rhombohedral Sr₃NiIrO₆ (R3̄c), In_Ni, 1 out of 4 | r2SCAN+rVV10 | cell spin magnetic moment: 9 Bohr magnetons | largest on-site spin moment: 1.650 Bohr magnetons
Sc3Co2Zn (P4/mmm) | r2SCAN meta-GGA | N(E) within ~0.2 eV of E_F: 0.492 states/eV per atom
triclinic Si₃GeS₄Se₄ (P1) | HSE06+D3 | calculated bandgap: 3.3 eV
orthorhombic YPdAs (Pnma) | DFT (PBEsol) | frequency of the lowest Γ-point optical mode (negative values denote imaginary frequencies): 75.84 cm^-1
orthorhombic Fe₂Co (Fmmm), (001) slab, 5.9 Å thick | r2SCAN meta-GGA (remark: doubtful: it includes the strain energy of another functional's geometry) | specific surface energy: 2.7 J/m^2
monoclinic BaWO₄ (barium tungstate) (P2₁/m) | PET-OMAD-S (machine-learned potential) | average volume per atom: 15 Å³/atom
tetragonal Y₅NiAu₄ (P4/mmm), (101) slab, 3.4 Å thick | HISS | work function φ: 3.5 eV
TiNbO4, (110) film, about 7 Å thick ({100} on the underlying tetragonal axes) | HSE06 hybrid DFT | work function φ: 4.2 eV
monoclinic ZrMoO₅ (C2/c), N_O (site 2 of 3), 5% N doping | HSE06 hybrid DFT (remark: doubtful: it relaxed to a cell whose proportions differ from the given one's by over 8%) | calculated widest band gap in the vicinity of the Fermi level: 2.767 eV | calculated HOMO-LUMO energy gap ΔE_HL: 2.767 eV | cell spin magnetic moment: 1 Bohr magnetons | largest on-site spin moment: 0.853 Bohr magnetons
tetragonal SrMg₂PtGe (I4mm), (100) slab, 4.4 Å thick | optB88-vdW | work function φ: 2.8 eV
AgCu4 (P4/nmm) | DFT (PBEsol) | average volume per atom: 12 Å³/atom
tetragonal NbWCr₂ (P4/mmm) | r2SCAN meta-GGA | lattice parameter a: 4.309 Å | c-axis lattice parameter: 3.044 Å